Simulation summary

## trigonal MoSeTe in P-3m1
vdW-DF-cx results
E_form: -0.4 eV per atom